Within rev-vdW-DF2, IrCp(CO)2 adsorbed on Al/Ir-terminated IrAl(110) (remark: this method missed its lab check on binding energies) is found to have a harmonic ΔG_ads at 200 °C, 10 Pa of -1.39 eV, a harmonic ΔG_ads at 300 °C, 10 Pa of -1.09 eV and a harmonic ΔG_ads at 400 °C, 10 Pa of -0.79 eV.

Within TASK on r2SCAN+rVV10 geometries, a shorted capacitor of polar (Pca21) Hf0.5Zr0.5O2 (001) between Ti-ended TiN(111) electrodes (8 cation planes thick, ordered alloy, at -2% biaxial strain, rock-salt TiN strained to fit the film, abrupt single-domain model, polarization counted from cubic fluorite) (remark: the same calculation in HSE06 missed its lab check) is found to have a Φn (P pointing away from the interface) of 1.24 eV, an n-type SBH (polarization into the interface) of 0.70 eV, a hole Schottky barrier height with polarization pointing away from the interface of 4.09 eV and a hole barrier Φh at the interface with positive bound polarization charge of 4.64 eV.

thermal atomic layer deposition of Ni₂Si on the Ni-terminated (100) surface of δ-Ni₂Si (lattice parameters b < a < c) by sequential exposure to Ni(CH₂CHCH₂)₂ and SiH₂I₂ (doses: 10 Pa for 2 s then 100 Pa for 10 s, with 5 s purges) was studied in a mean-field microkinetic model on RPBE//rev-vdW-DF2 (worse than guessing on published processes) (remark: this model missed its lab check; growth from the precursor alone may be false; the precursor already loosens a ligand as it lands; the model has no sink for the precursor's carbon, so any that stays limits growth; some by-products' volatility is assumed; saturation is unsure, as dense layers rebuild the surface; unlimited, CVD-like growth from an endless supply of gas, off the film's composition, with solid C favoured), where its net number of Ni atoms deposited per unit area per cycle at 100 °C equals 3.0 atoms/nm², its net number of Si atoms deposited per unit area per cycle at 100 °C equals 6.1 atoms/nm², its net number of Ni atoms deposited per unit area per cycle at 200 °C equals 4000 atoms/nm², its net number of Si atoms deposited per unit area per cycle at 200 °C equals 7.3 atoms/nm², its net number of Ni atoms deposited per unit area per cycle at 300 °C equals 130000 atoms/nm² and its net number of Si atoms deposited per unit area per cycle at 300 °C equals 180 atoms/nm².

the gas-phase dissociation InMe2(NH2) → InMe(NH2) + CH3 was studied in CCSD(T)//ωB97X-D3(BJ) (remark: not checked against measurements), where its 0 K bond dissociation energy equals 2.75 eV.

Within r2SCAN on r2SCAN+rVV10 geometries, intact adsorbed TiCl4 on O-covered Ir(111) (0.25 ML, fcc sites, 2×2) (0.98 nm⁻² coverage) is found to have a work function with the adsorbate present of 6.04 eV.

The reaction [C6H6N]* + MoCl5 → Cl* + [C6H6N]MoCl4 at a full inhibitor layer of aniline (bound by aniline + OH* → C6H6N* + H2O; 4.2 per nm²), less one molecule per cell, on Cu2O(100) with 5.6 bridging OH per nm² (a model of copper's native oxide) (1.43 nm² cell) was studied in optB88-vdW//r2SCAN+rVV10 (remark: not checked against measurements), where its reaction energy from the separated reactants to the adsorbed products equals -0.83 eV and its reaction energy between isolated reactants and isolated products equals -0.30 eV.

the gas-phase electron-impact dissociative ionization RhI₄ + e⁻ → RhI₃⁺ (rearranged) + I + 2e⁻ was studied in CCSD(T)//ωB97X-D3(BJ) (remark: not checked against measurements; a ground state's spin is unsure), where its 0 K thermochemical threshold energy equals 10.13 eV.

An Al vacancy defect in θ-aluminium oxide [C2/m] (lowest formation energy configuration for each q) was studied in hybrid DFT (HSE06) (remark: a doubtful state; not checked against measurements), where its ε(3-/2-) − Ev equals 2.50 eV, its d(ET − EV)/dp, -2/-3 level equals 5 meV/GPa and its d[EC − ε(-2/-3)]/dP equals 40 meV/GPa.

Within HSE06-D3(BJ) on r2SCAN+rVV10 geometries, a 5-layer stack of WSe2 in AbA CaC AbA BaB AcA stacking (stacking written from the bottom layer up, anion sites capitalized) (remark: not checked against measurements) is found to have an electrostatic potential jump from the vacuum below to the vacuum above of -45.9 mV and an out-of-plane polarization P_2D (positive upward) of -0.406 pC/m.

The etch step (*Si)3SiH + HBr(g) → (*Si)3SiBr + H2(g) (HBr replacing H) on H-terminated Si(111) with one H per top-layer Si atom (surface area of 1.15 nm² per cell) was studied in transition-state theory on ωB97M-V//r2SCAN+rVV10 (remark: r2SCAN+rVV10 missed its lab check on barriers), where its log10 of the pseudo-first-order rate constant in s⁻¹ per free site, from the gas at 1 Torr and 25 °C equals -18.8, its log10 of the pseudo-first-order rate constant in s⁻¹ per free site, from the gas at 1 Torr and 250 °C equals -9.4, its log10 of the pseudo-first-order rate constant in s⁻¹ per free site, from the gas at 1 Torr and 600 °C equals -4.3 and its common logarithm of the elementary-step rate constant in s⁻¹ at 25 °C, referenced to the adsorbed state equals -11.1.

Within r2SCAN+rVV10, a neutral Al atom on Si's site in clean Si(001)-(2×1) (A = 2.36 nm² per surface cell) (remark: this method missed its lab check; includes a rearrangement of the surface; may include the trapping of the dopant's carrier) is found to have a segregation energy from the ninth to the third atomic layer (under a dimer row), negative if favourable of -0.90 eV and an E_seg, 9th → 4th layer, under a dimer row (negative if favorable) of -0.42 eV.

Zn replacing Si in 4H-silicon carbide (4H polytype, charge +1, spin 3/2, on the hexagonal site of Si, about C3v symmetry, nucleus: C with 4 Si at 1.88 to 1.89 Å, 2.95 Å from the atom with the most spin, mean of 3 alike) was studied in r2SCAN on HSE06 geometries, where its Voronoi spin population of the atom equals 0.048 electrons.

the saddle-point configuration for an inward C hop at the Si-terminated PtSi(011) surface (axes b < a < c, 1.3 C atoms/nm², between its most stable site up to 2.37 Å deep and that 2.37 to 4.73 Å deep) was studied in rev-vdW-DF2, where its Δz of C from the topmost clean-surface atoms (positive outward) equals -2.72 Å, its minimum C–Si interatomic distance equals 1.83 Å, its minimum C–Pt interatomic distance equals 2.15 Å and its AIM atomic charge q_C equals -1.95 e.

The reaction [C11H19O2]* + Hf(NMe2)4 → NMe2* + [C11H19O2]Hf(NMe2)3 (Hf(NMe2)4 = tetrakis(dimethylamido)hafnium) at a full inhibitor layer of 2,2,6,6-tetramethyl-3,5-heptanedione (enol) (bound by Hthd + NH2* → C11H19O2* + NH3; 1.7 per nm²), less one molecule per cell, on amorphous Si3N4 with 4.3 NH2 and 4.3 NH per nm² (1.16 nm² cell, gas at 10 Pa) was studied in transition-state theory on ωB97M-V//r2SCAN+rVV10 (remark: not checked against measurements; from a constrained structure, not a true saddle; its edge-sharing tetrahedra may be unusually reactive; one patch of a glass that a learned potential made; other bonds change too; the final products' energy is unknown; the reference layer relaxed to a lower form; the slab has a lower form; with estimated vibrations), where its log10 of the net rate per site in s⁻¹ at 150 °C, ignoring competing reactions equals -58.4, its log10 of the net rate per site in s⁻¹ at 250 °C, ignoring competing reactions equals -48.8 and its log10 of the net rate per site in s⁻¹ at 350 °C, ignoring competing reactions equals -42.2.

Within r2SCAN + T-matrix and Boltzmann transport, O at a substitutional site in diamond-cubic germanium (defect charge -2, off-center O resembling an interstitial next to a vacancy, scattering by free carriers excluded, 1e20 defects per cm³) (remark: this method missed its lab check on dopants that give free carriers; rough, as its electronic state depends on the k-points; rough, as an atom is too loosely held to be harmonic; sensitive to a small gap between the defect's levels) is found to have an average phonon-defect scattering rate at 0.5 THz of 0.28 ns⁻¹, an average phonon-defect scattering rate at 1 THz of 51 ns⁻¹, an average phonon-defect scattering rate at 1.5 THz of 67 ns⁻¹, an average phonon-defect scattering rate at 2 THz of 110 ns⁻¹, an average phonon-defect scattering rate at 3 THz of 99 ns⁻¹ and an average phonon-defect scattering rate at 4 THz of 46 ns⁻¹.

A Ga atom (with a share of the trapped electrons; neighbours O at 1.86, 1.89 and 2.14 Å; nearest metal Zn at 2.49 Å; 1.63 Å from the defect) at an O vacancy (charge 0; the missing O was bonded to 1 In, 1 Ga and 2 Zn; nearest metals Ga at 1.6 Å, Zn at 1.9 Å, Zn at 2.5 Å, In at 2.5 Å and Ga at 3.5 Å) in amorphous InGaZnO₄ cooled from the melt at 3 K/ps was studied in HSE06 on r2SCAN geometries (remark: such values missed their lab check; a learned potential made the glass), where its ⁷¹Ga quadrupole coupling C_Q (eQV_zz/h) equals 28.0 MHz and its quadrupolar asymmetry equals 0.51.

Rh replacing Zr in monoclinic zirconium oxide [P2₁/c] (total spin moment of 1 μB in the -4 charge state and 0 μB in the -5 charge state, with a metastable structure in the -4 charge state) was studied in HISS (remark: one charge is never the lowest (negative U); it has rearranged away from the named sites; a lower electronic state was found; one vibration describes it poorly; such barriers missed their lab check, and real ones can be far lower), where its classical electron-capture energy barrier from the crossing of the configuration-coordinate curves, initial charge -4 equals 0.17 eV and its nonradiative electron capture barrier in the Marcus approximation, charge state -4 before capture equals 0.08 eV.

dissociative electron capture by gaseous VOCl to give VO⁻ and atomic chlorine was studied in ωB97M-V//ωB97X-D3(BJ) (remark: not checked against measurements), where its 0 K thermochemical threshold energy equals 3.39 eV.

La in place of Hf in a stack of (010) monoclinic HfO₂ between (001) TiN electrodes (at interface 1, 2.8 Å from the electrode's outer plane, bonded to 7 O, 9.4×10¹³ per cm²) was studied in LAK (remark: one site in one model), where its ΔN_Bader of the electrode due to the defect (positive for electrons gained) equals -0.43 and its lanthanum Bader charge equals 2.16 e.

H2 adsorbed on a full inhibitor layer of trimethoxy(propyl)silane (bound by Si(nPr)(OMe)3 + H* → SiC5H13O2* + CH4O; 2.5 per nm²) on amorphous HfO2 with 6.7 OH per nm² (1.19 nm² cell) was studied in transition-state theory on ωB97M-V//r2SCAN+rVV10 (remark: r2SCAN+rVV10 missed its lab check on layers' densities and losses; one patch of a glass that a learned potential made; the reference surface relaxed to a lower form), where its 150 °C rate constant for desorption as the intact molecule, as log10(k/s⁻¹) equals 11.9, its 250 °C rate constant for desorption as the intact molecule, as log10(k/s⁻¹) equals 11.9, its 350 °C rate constant for desorption as the intact molecule, as log10(k/s⁻¹) equals 11.8 and its 450 °C rate constant for desorption as the intact molecule, as log10(k/s⁻¹) equals 11.7.

SiH3SiH2 adsorbed on Si-terminated tetragonal MoSi2(112) precovered with 4.0 N(CH3)2 per nm² (in-plane cell area 1.24 nm²) was studied in optB88-vdW//rev-vdW-DF2 (remark: the same calculation in rev-vdW-DF2 missed its lab check on clean surfaces), where its ΔE_form (ref. SiH₄(g) and H₂(g)) equals -0.37 eV and its adsorption energy difference from the bare surface (positive if weaker) equals 0.56 eV.

one Zn atom in Nb(110) (substitutional site, top surface layer) was studied in BEEF-vdW on rescaled rev-vdW-DF2 geometries (remark: the same calculation in rev-vdW-DF2 missed its lab check on pure metals), where its formation energy of substitutional Zn on the Nb site (referenced to the elemental solids) equals -0.48 eV and its segregation energy relative to the equivalent site 4.6 Å below the surface (negative if this site is favored) equals -0.55 eV.

Within DFT-PBEsol, Al_4 on the (101) face of α-cristobalite SiO₂, single silanol number 4.9 OH/nm² (minimum-energy configuration found, non-reacted with the surface) (remark: the same calculation in r2SCAN+rVV10 missed its lab check; rests on an intact structure that is metastable against reacting with the surface) is found to have a per-atom dissociation energy of the supported cluster into isolated adatoms of 1.19 eV, a ΔE per atom relative to bulk metal of 1.82 eV, a per-atom atomization energy of the supported cluster, to free atoms and the bare surface of 1.99 eV and a splitting energy into 2-atom + 2-atom adsorbed clusters of 2.93 eV.

An O atom (bonded to 1 In, 1 Ga and 1 Zn; 3.83 Å from the defect) at an O vacancy holding one H (charge -1; as H on metal; the missing O was bonded to 2 In and 2 Zn; nearest metals Zn at 1.8 Å, Zn at 1.9 Å, In at 2.1 Å, In at 2.5 Å and Zn at 3.6 Å) in amorphous phase of In-Ga-Zn-O with 4:2:3 cation stoichiometry was studied in DFT (r2SCAN) (remark: not checked against measurements; a learned potential made the glass; it may ionize in a larger cell; metals trap two of the electrons, and in HSE06 such forms are almost never as stable as charge +1; without the cell's charged background, about 0.2 eV higher per unit of positive charge; with the core hole its sign may differ), where its O 1s XPS binding energy shift (initial-state approximation) referenced to the mean of all O sites in the defect-free film equals -0.28 eV and its initial-state O 1s core-level shift (CLS) from the same atom's binding energy in the pristine structure equals 0.20 eV.